Formula  Space group  Case  Functional  Result  measured
Al3Co3Ti2  P4mm  zinc at the aluminum position (12-fold site), 1/12 substitution  DFT (r2SCAN)  lattice constant a 3.757 angstrom; lattice parameter c 7.423 angstrom; mean distance between the dopant and its 12 nearest neighbours 2.739 angstrom; atomic volume change ΔΩ/Ω0 -0.245 %  -
Ba2BiO6Ta  R-3  selenium at the tantalum position, 1/4 substitution  DFT (r2SCAN)  lattice constant a 6.090 angstrom; lattice parameter c 14.78 angstrom; mean distance between the dopant and its 6 nearest neighbours 2.034 angstrom; atomic volume change ΔΩ/Ω0 0.175 %  -
FeGa5  I4/mcm  manganese at the iron position, 1/8 substitution  DFT (r2SCAN)  lattice constant a 6.348 angstrom; lattice parameter c 9.542 angstrom; mean distance between the dopant and its 10 nearest neighbours 2.580 angstrom; atomic volume change ΔΩ/Ω0 0.387 %  -
PdPtSi  Pm  germanium at the silicon position (site 3 of 3), 1/12 substitution  DFT (r2SCAN)  lattice constant a 6.349 angstrom; lattice constant b 3.591 angstrom; lattice parameter c 6.422 angstrom; mean distance between the dopant and its 9 nearest neighbours 2.550 angstrom; atomic volume change ΔΩ/Ω0 0.791 %  -
IrRh4  R-3m  Ag substituting for Rh (next to 3 Ir and 9 Rh), 1 in 28  DFT (r2SCAN)  lattice constant a 2.699 angstrom; lattice parameter c 33.06 angstrom; mean distance between the dopant and its 12 nearest neighbours 2.739 angstrom; atomic volume change ΔΩ/Ω0 0.629 %  -
AlCr3Mn2Se8  R-3m  -  DFT (r2SCAN)  lattice constant a 7.558 angstrom; lattice parameter c 18.41 angstrom  -
AlIrV6  Pm-3  -  DFT (r2SCAN)  lattice constant a 4.760 angstrom  -
AuS2Sb2  P-1  zinc at the gold position, 1/6 substitution  rVV10  lattice constant a 3.943 angstrom; lattice constant b 7.428 angstrom; lattice parameter c 9.153 angstrom; mean distance between the dopant and its 6 nearest neighbours 2.774 angstrom; atomic volume change ΔΩ/Ω0 0.189 %  -
NbRu6Ta2Ti3  I4/mmm  -  DFT (r2SCAN)  lattice constant a 4.398 angstrom; lattice parameter c 18.72 angstrom  -
CoK2O7V2  P-421m  nitrogen at the oxygen position (next to 2 V), 1/14 substitution  DFT (r2SCAN)  lattice constant a 8.376 angstrom; lattice parameter c 5.607 angstrom; mean distance between the dopant and its 2 nearest neighbours 1.764 angstrom; atomic volume change ΔΩ/Ω0 -0.481 %  -
GeV7  Pm-3  -  DFT (r2SCAN)  lattice constant a 4.740 angstrom  -
BiPd5Se  P4/mmm  lead at the bismuth position, 1/4 substitution  DFT (r2SCAN)  lattice constant a 4.169 angstrom; lattice parameter c 7.025 angstrom; mean distance between the dopant and its 12 nearest neighbours 2.908 angstrom; atomic volume change ΔΩ/Ω0 -0.388 %  -
Ge3Si3C4  C2  Sb substituting for Si (site 3 of 3), 1 in 15  DFT (r2SCAN)  lattice constant a 4.606 angstrom; lattice constant b 24.30 angstrom; lattice parameter c 3.228 angstrom; mean distance between the dopant and its 2 nearest neighbours 2.167 angstrom; atomic volume change ΔΩ/Ω0 1.252 %  -
Ruddlesden–Popper O7Sr3Ti2  -  phosphorus at the titanium position, 1/8 substitution  DFT (r2SCAN)  lattice constant a 3.881 angstrom; lattice parameter c 20.25 angstrom; mean distance between the dopant and its 6 nearest neighbours 1.759 angstrom; atomic volume change ΔΩ/Ω0 -1.521 %  -
STa2  P4/nmm  -  r2SCAN+D3(BJ)  lattice constant a 3.304 angstrom; lattice parameter c 9.197 angstrom; crystallographic density Dx 13.03 g cm⁻³; average nearest-neighbour interatomic distance 2.578 angstrom; mean interlayer spacing ⟨d⟩ 9.197 angstrom  -
Ga2In4Se5Te  P3m1  zinc at the gallium position (next to 1 In and 3 Se), 1/6 substitution  r2SCAN+D3(BJ)  lattice constant a 3.999 angstrom; lattice parameter c 24.73 angstrom; mean distance between the dopant and its 4 nearest neighbours 2.540 angstrom; atomic volume change ΔΩ/Ω0 -0.901 %  -
Al16Rh7Ti6  Fm-3m  gold at the rhodium position (site 1 of 2), 1/7 substitution  DFT (r2SCAN)  lattice constant a 12.10 angstrom; mean distance between the dopant and its 8 nearest neighbours 2.585 angstrom; atomic volume change ΔΩ/Ω0 1.459 %  -
Ni3N  P6322  -  DFT (r2SCAN)  lattice constant a 4.573 angstrom; lattice parameter c 4.240 angstrom; crystallographic density Dx 8.221 g cm⁻³; average nearest-neighbour interatomic distance 1.865 angstrom; min. internuclear distance 1.865 angstrom  a = 4.62, c = 4.3 Å (hexagonal, recovered from 20 GPa and 2000 K, electron diffraction); Ni3N (hexagonal, P6322): density = 7.66 g/cm³
Ag4Al  C2/m  -  DFT (PBEsol)  lattice constant a 8.982 angstrom; lattice constant b 4.041 angstrom; lattice parameter c 6.352 angstrom  -
O2S2SnSr2  C2/m  -  hybrid DFT (HSE06)  lattice constant a 12.16 angstrom; lattice constant b 3.826 angstrom; lattice parameter c 7.006 angstrom; crystallographic density Dx 4.647 g cm⁻³; average nearest-neighbour interatomic distance 2.291 angstrom; lattice angle β of the conventional cell 121.2 °  -
Ag2SeSnTe2  Cm  copper at the silver position, 1/12 substitution  DFT (PBEsol)  lattice constant a 7.551 angstrom; lattice constant b 13.31 angstrom; lattice parameter c 7.198 angstrom; mean distance between the dopant and its 4 nearest neighbours 2.523 angstrom; atomic volume change ΔΩ/Ω0 -1.251 %  -
Mg2ZrO4  Fd-3m  -  DFT (r2SCAN)  lattice constant a 8.634 angstrom  -
Cd2Hg3ZnS6  P3m1  Cl substituting for S (site 5 of 6), 1 in 24  DFT (r2SCAN)  lattice constant a 4.129 angstrom; lattice parameter c 20.43 angstrom; mean distance between the dopant and its 4 nearest neighbours 2.850 angstrom; atomic volume change ΔΩ/Ω0 1.670 %  -
Al2C3Nb2Ti3  R-3m  -  DFT (r2SCAN)  lattice constant a 3.081 angstrom; lattice parameter c 48.96 angstrom  -